Computed values

r2SCAN meta-GGA run on Ga2O3 (amorphous), Ga atom (neighbours O at 1.83, 1.84, 1.88 and 1.91 Å; nearest metal Ga at 3.06 Å; 2.39 Å from the defect) at interstitial H (charge +1; as a hydroxyl; nearest metals Ga at 2.3 Å, Ga at 2.4 Å, Ga at 2.7 Å, Ga at 2.7 Å and Ga at 3.0 Å) (remark: not checked against measurements; a learned potential made the glass; without the cell's charged background, about 0.2 eV higher per unit of positive charge; with the core hole its sign may differ) finished: ΔE_B(Ga 1s, initial state) with respect to the pristine-film Ga average = 0.55 eV, initial-state gallium 1s core-electron binding energy minus that of the same atom without the defect = 0.56 eV
r2SCAN meta-GGA run on In-Ga-O in the amorphous phase (In:Ga at. ratio 1:2), Ga atom (bonded to 4 O; to 5 O without the defect; 3.31 Å from the defect) at an O vacancy with one H 2.3 Å away (charge -1; as H on metal; the missing O was bonded to 1 In and 3 Ga; the metals nearest to the vacant site are Ga at 1.6 Å, Ga at 1.7 Å, Ga at 2.3 Å, In at 2.7 Å and Ga at 3.3 Å) (remark: not checked against measurements; a learned potential made the glass; metals trap two of the electrons, and in HSE06 such forms are almost never as stable as charge +1; without the cell's charged background, about 0.2 eV higher per unit of positive charge; with the core hole its sign may differ) finished: ΔE_B(Ga 1s, initial state) with respect to the pristine-film Ga average = 0.10 eV, initial-state gallium 1s core-electron binding energy minus that of the same atom without the defect = 0.03 eV
r2SCAN meta-GGA run on In-Ga-O in the amorphous phase (In:Ga at. ratio 1:5), Ga atom (bonded to 4 O; to 5 O without the defect; 2.27 Å from the defect) at an O vacancy (charge +2; the missing O was bonded to 3 Ga; nearest metals Ga at 1.8 Å, Ga at 2.0 Å, Ga at 2.3 Å, Ga at 2.5 Å and Ga at 3.2 Å) (remark: not checked against measurements; a learned potential made the glass; includes a lasting rearrangement of the glass; without the cell's charged background, about 0.2 eV higher per unit of positive charge; with the core hole its sign may differ) finished: ΔE_B(Ga 1s, initial state) with respect to the pristine-film Ga average = -0.03 eV, initial-state gallium 1s core-electron binding energy minus that of the same atom without the defect = 0.06 eV
r2SCAN meta-GGA run on amorphous In-Ga-Zn oxide (In:Ga:Zn = 1:4:1), Ga atom (with a share of the trapped electrons; neighbours O at 1.86, 1.93 and 2.08 Å; nearest metal Ga at 2.42 Å; 3.12 Å from the defect) at an O vacancy holding one H (charge -1; as H on metal; the missing O was bonded to 2 Ga; nearest metals Ga at 1.9 Å, Ga at 2.3 Å, Zn at 2.6 Å, Ga at 2.9 Å and Zn at 3.0 Å) (remark: not checked against measurements; a learned potential made the glass; metals trap two of the electrons, and in HSE06 such forms are almost never as stable as charge +1; without the cell's charged background, about 0.2 eV higher per unit of positive charge; with the core hole its sign may differ) finished: ΔE_B(Ga 1s, initial state) with respect to the pristine-film Ga average = 0.25 eV, initial-state gallium 1s core-electron binding energy minus that of the same atom without the defect = -0.45 eV
r2SCAN meta-GGA run on amorphous In-Ga-Zn oxide (In:Ga:Zn = 1:2:1), Ga atom (bonded to 4 O; 3.38 Å from the defect) at interstitial H (charge +1; as a hydroxyl; nearest metals Zn at 2.4 Å, Ga at 2.4 Å, In at 2.6 Å, In at 2.6 Å and In at 2.7 Å) (remark: not checked against measurements; a learned potential made the glass; without the cell's charged background, about 0.2 eV higher per unit of positive charge; with the core hole its sign may differ) finished: ΔE_B(Ga 1s, initial state) with respect to the pristine-film Ga average = 0.61 eV, initial-state gallium 1s core-electron binding energy minus that of the same atom without the defect = 0.17 eV
r2SCAN meta-GGA run on Ga-Zn-O in the amorphous phase (Ga:Zn at. ratio 2:1), Ga atom (bonded to 4 O; 3.57 Å from the defect) at interstitial H (charge -1; as H on metal; nearest metals Ga at 1.6 Å, Ga at 3.3 Å, Ga at 3.4 Å, Ga at 3.5 Å and Ga at 3.5 Å) (remark: not checked against measurements; a learned potential made the glass; usually not the lowest form at this charge; without the cell's charged background, about 0.2 eV higher per unit of positive charge; with the core hole its sign may differ) finished: ΔE_B(Ga 1s, initial state) with respect to the pristine-film Ga average = 0.00 eV, initial-state gallium 1s core-electron binding energy minus that of the same atom without the defect = -0.25 eV
r2SCAN meta-GGA run on Ga-Zn-O in the amorphous phase (Ga:Zn at. ratio 5:1), Ga atom (bonded to 4 O; 2.87 Å from the defect) at an O vacancy (charge +2; the missing O was bonded to 3 Ga; nearest metals Ga at 1.9 Å, Ga at 2.8 Å, Ga at 2.9 Å, Ga at 3.1 Å and Ga at 3.6 Å) (remark: not checked against measurements; a learned potential made the glass; includes a lasting rearrangement of the glass; without the cell's charged background, about 0.2 eV higher per unit of positive charge; with the core hole its sign may differ) finished: ΔE_B(Ga 1s, initial state) with respect to the pristine-film Ga average = 0.11 eV, initial-state gallium 1s core-electron binding energy minus that of the same atom without the defect = 0.42 eV
r2SCAN meta-GGA run on amorphous In-Ga oxide (In:Ga = 1:1), Ga atom (bonded to 4 O; 3.92 Å from the defect) at an O vacancy holding one H (charge -1; as H on metal; the missing O was bonded to 3 In and 1 Ga; nearest metals Ga at 1.5 Å, In at 2.4 Å, In at 2.4 Å, In at 2.5 Å and Ga at 3.6 Å) (remark: not checked against measurements; a learned potential made the glass; it may ionize in a larger cell; metals trap two of the electrons, and in HSE06 such forms are almost never as stable as charge +1; without the cell's charged background, about 0.2 eV higher per unit of positive charge; with the core hole its sign may differ) finished: ΔE_B(Ga 1s, initial state) with respect to the pristine-film Ga average = -0.10 eV, initial-state gallium 1s core-electron binding energy minus that of the same atom without the defect = -0.10 eV
r2SCAN meta-GGA run on amorphous In-Ga-Zn oxide (In:Ga:Zn = 1:3:6), Ga atom (bonded to 4 O; 2.46 Å from the defect) at interstitial H (charge +1; as a hydroxyl; nearest metals Zn at 2.3 Å, Ga at 2.5 Å, Ga at 2.6 Å, Zn at 2.7 Å and Ga at 3.1 Å) (remark: not checked against measurements; a learned potential made the glass; without the cell's charged background, about 0.2 eV higher per unit of positive charge; with the core hole its sign may differ) finished: ΔE_B(Ga 1s, initial state) with respect to the pristine-film Ga average = 0.63 eV, initial-state gallium 1s core-electron binding energy minus that of the same atom without the defect = 0.61 eV
r2SCAN meta-GGA run on amorphous In-Ga-Zn oxide (In:Ga:Zn = 2:3:1), Ga atom (bonded to 4 O; 2.79 Å from the defect) at interstitial H (charge -1; as a hydroxyl; nearest metals Ga at 2.4 Å, Ga at 2.8 Å, Zn at 2.8 Å, In at 2.9 Å and In at 3.1 Å) (remark: not checked against measurements; a learned potential made the glass; it may ionize in a larger cell; metals trap two of the electrons, and in HSE06 such forms are almost never as stable as charge +1; includes a lasting rearrangement of the glass; without the cell's charged background, about 0.2 eV higher per unit of positive charge; with the core hole its sign may differ) finished: ΔE_B(Ga 1s, initial state) with respect to the pristine-film Ga average = -0.42 eV, initial-state gallium 1s core-electron binding energy minus that of the same atom without the defect = 0.24 eV
r2SCAN meta-GGA run on InGaZnO4 (amorphous), Ga atom (bonded to 5 O; 3.87 Å from the defect) at an O vacancy holding one H (charge -1; as H on metal; the missing O was bonded to 3 In; nearest metals In at 1.7 Å, In at 1.8 Å, In at 2.2 Å, Zn at 3.1 Å and In at 3.2 Å) (remark: not checked against measurements; a learned potential made the glass; it may ionize in a larger cell; metals trap two of the electrons, and in HSE06 such forms are almost never as stable as charge +1; without the cell's charged background, about 0.2 eV higher per unit of positive charge; with the core hole its sign may differ) finished: ΔE_B(Ga 1s, initial state) with respect to the pristine-film Ga average = 0.04 eV, initial-state gallium 1s core-electron binding energy minus that of the same atom without the defect = 0.04 eV
r2SCAN meta-GGA run on In-Ga-O in the amorphous phase (In:Ga at. ratio 2:1), Ga atom (bonded to 6 O; 3.48 Å from the defect) at an O vacancy holding one H (charge -1; as H on metal; the missing O was bonded to 2 In and 1 Ga; nearest metals Ga at 1.9 Å, In at 2.1 Å, In at 2.3 Å, In at 3.2 Å and Ga at 3.3 Å) (remark: not checked against measurements; a learned potential made the glass; metals trap two of the electrons, and in HSE06 such forms are almost never as stable as charge +1; without the cell's charged background, about 0.2 eV higher per unit of positive charge; with the core hole its sign may differ) finished: ΔE_B(Ga 1s, initial state) with respect to the pristine-film Ga average = -0.09 eV, initial-state gallium 1s core-electron binding energy minus that of the same atom without the defect = 0.22 eV
r2SCAN meta-GGA run on Ga-Zn-O in the amorphous phase (Ga:Zn at. ratio 1:1), Ga atom (bonded to 4 O; 2.02 Å from the defect) at an O vacancy holding one H (charge +1; as H on metal; the missing O was bonded to 2 Ga and 1 Zn; nearest metals Ga at 1.6 Å, Ga at 2.0 Å, Zn at 2.5 Å, Zn at 3.1 Å and Zn at 3.3 Å) (remark: not checked against measurements; a learned potential made the glass; without the cell's charged background, about 0.2 eV higher per unit of positive charge; with the core hole its sign may differ) finished: ΔE_B(Ga 1s, initial state) with respect to the pristine-film Ga average = 0.29 eV, initial-state gallium 1s core-electron binding energy minus that of the same atom without the defect = 0.64 eV
r2SCAN meta-GGA run on amorphous In-Ga-Zn oxide (In:Ga:Zn = 3:2:1), Ga atom (bonded to 4 O; 3.41 Å from the defect) at interstitial H (charge +1; as a hydroxyl; nearest metals Ga at 2.4 Å, In at 2.6 Å, Ga at 2.7 Å, Ga at 2.7 Å and In at 3.2 Å) (remark: not checked against measurements; a learned potential made the glass; without the cell's charged background, about 0.2 eV higher per unit of positive charge; with the core hole its sign may differ) finished: ΔE_B(Ga 1s, initial state) with respect to the pristine-film Ga average = 0.32 eV, initial-state gallium 1s core-electron binding energy minus that of the same atom without the defect = 0.06 eV
r2SCAN meta-GGA run on amorphous Ga-Zn oxide (Ga:Zn = 1:2), Ga atom (bonded to 4 O; 3.70 Å from the defect) at an O vacancy with one H 2.4 Å away (charge -1; as H on metal; the missing O was bonded to 1 Ga and 3 Zn; the metals nearest to the vacant site are Zn at 1.6 Å, Ga at 1.8 Å, Zn at 2.0 Å, Zn at 2.5 Å and Zn at 3.5 Å) (remark: not checked against measurements; a learned potential made the glass; metals trap two of the electrons, and in HSE06 such forms are almost never as stable as charge +1; without the cell's charged background, about 0.2 eV higher per unit of positive charge; with the core hole its sign may differ) finished: ΔE_B(Ga 1s, initial state) with respect to the pristine-film Ga average = 0.02 eV, initial-state gallium 1s core-electron binding energy minus that of the same atom without the defect = -0.09 eV
r2SCAN meta-GGA run on amorphous In-Ga-Zn oxide (In:Ga:Zn = 1:3:2), Ga atom (bonded to 4 O; 3.57 Å from the defect) at interstitial H (charge +1; as a hydroxyl; nearest metals Ga at 2.4 Å, Zn at 2.6 Å, In at 3.0 Å, Ga at 3.1 Å and Zn at 3.3 Å) (remark: not checked against measurements; a learned potential made the glass; without the cell's charged background, about 0.2 eV higher per unit of positive charge; with the core hole its sign may differ) finished: ΔE_B(Ga 1s, initial state) with respect to the pristine-film Ga average = 0.02 eV, initial-state gallium 1s core-electron binding energy minus that of the same atom without the defect = 0.17 eV
r2SCAN meta-GGA run on In-Ga-Zn oxide (amorphous, 1:1:2 metal atomic ratio), Ga atom (with a share of the trapped electrons; neighbours O at 1.87, 1.93 and 2.00 Å; nearest metal In at 2.74 Å; 2.22 Å from the defect) at an O vacancy holding one H (charge -1; as H on metal; the missing O was bonded to 1 In, 1 Ga and 2 Zn; nearest metals In at 2.0 Å, Zn at 2.0 Å, Zn at 2.1 Å, Ga at 2.2 Å and Zn at 3.4 Å) (remark: not checked against measurements; a learned potential made the glass; metals trap two of the electrons, and in HSE06 such forms are almost never as stable as charge +1; without the cell's charged background, about 0.2 eV higher per unit of positive charge; with the core hole its sign may differ) finished: ΔE_B(Ga 1s, initial state) with respect to the pristine-film Ga average = 0.46 eV, initial-state gallium 1s core-electron binding energy minus that of the same atom without the defect = 0.04 eV